DFT results

Formula; Symmetry; System; Functional; Remark; Result
cubic Y2O3; Ia-3, No. 206; C_Y defect, on the 24d position, fractional coordinates 0.28, 0, 0.25; r2SCAN with HSE06 band edges; -; "ZPL (h⁺ capture at q = -2) 5.09 eV; relaxation energy for hole capture in charge state -2 1.33 eV; mean phonon energy E_ph for capture of a hole by the -2 charge state 87 meV; lower limit of the Huang-Rhys parameter for hole capture at q = -2 15.2; classical hole capture barrier from the configuration coordinate diagram (initial charge -2) 2.67 eV; E_em (radiative h⁺ capture, initial charge -2) 3.76 eV"
Sr2MgGe2O7; P-421m; Ge on Mg's site; r2SCAN with HSE06 band edges; further charges may be stable; "ZPL (h⁺ capture at q = 0) 3.56 eV; relaxation energy for hole capture in charge state 0 1.79 eV; mean phonon energy E_ph for capture of a hole by the 0 charge state 47 meV; lower limit of the Huang-Rhys parameter for hole capture at q = 0 38.4; classical hole capture barrier from the configuration coordinate diagram (initial charge 0) 0.44 eV; E_em (radiative h⁺ capture, initial charge 0) 1.77 eV"
3C-SiC; F-43m; interstitial B; r2SCAN with HSE06 band edges; further charges may be stable; ZPL (h⁺ capture at q = +2) 1.39 eV
BaW2TeO9; P21, No. 4; W_Te defect; r2SCAN with HSE06 band edges; -; "ZPL (h⁺ capture at q = +1) 3.41 eV; relaxation energy for hole capture in charge state +1 0.94 eV; mean phonon energy E_ph for capture of a hole by the +1 charge state 72 meV; classical hole capture barrier from the configuration coordinate diagram (initial charge +1) 1.61 eV; E_em (radiative h⁺ capture, initial charge +1) 2.46 eV; 300 K emission peak width (FWHM) for capture of a VBM hole by the +1 charge state 0.65 eV"
In3AlAs4; P-43m; Cr on In's site; HSE06; -; "ZPL energy for electron capture by the 0 charge state 0.54 eV; relaxation energy for electron capture in charge state 0 0.22 eV; avg. phonon energy (e⁻ capture at q = 0) 23 meV; Huang–Rhys factor (lower bound) for electron capture in the 0 charge state 9.6; classical activation energy for non-radiative electron capture by a centre of charge 0 0.12 eV; vertical emission energy for radiative electron capture by the 0 state 0.32 eV"
monoclinic Bi2O3; -; Sn_Bi defect, Wyckoff position 4e at (0.02, 0.18, 0.36); r2SCAN with HSE06 band edges; -; "ZPL (h⁺ capture at q = -1) 1.70 eV; relaxation energy for hole capture in charge state -1 0.89 eV; mean phonon energy E_ph for capture of a hole by the -1 charge state 39 meV; lower limit of the Huang-Rhys parameter for hole capture at q = -1 22.6; classical hole capture barrier from the configuration coordinate diagram (initial charge -1) 0.19 eV; E_em (radiative h⁺ capture, initial charge -1) 0.82 eV"
PdGeS3; C2/m, No. 12; Ge_i defect; r2SCAN+rVV10 with HSE06 band edges; further charges may be stable; "ZPL energy for electron capture by the +1 charge state 1.16 eV; relaxation energy for electron capture in charge state +1 0.22 eV; avg. phonon energy (e⁻ capture at q = +1) 24 meV; vertical emission energy for radiative electron capture by the +1 state 0.94 eV; PL band width W(300 K) for electron capture by the +1 state 0.26 eV"
cation-ordered rock-salt Li3NbO4; -; W_Nb defect; r2SCAN with HSE06 band edges; -; "ZPL (h⁺ capture at q = 0) 4.54 eV; relaxation energy for hole capture in charge state 0 1.11 eV; mean phonon energy E_ph for capture of a hole by the 0 charge state 79 meV; lower limit of the Huang-Rhys parameter for hole capture at q = 0 14.1; classical hole capture barrier from the configuration coordinate diagram (initial charge 0) 2.65 eV; E_em (radiative h⁺ capture, initial charge 0) 3.43 eV"